crystal, space group, system, method, surface energy γ [J m-2]
Gd3CuO6 (gadolinium copper oxide), "P-1, No. 2", (110) facet, r2SCAN+U, 1.08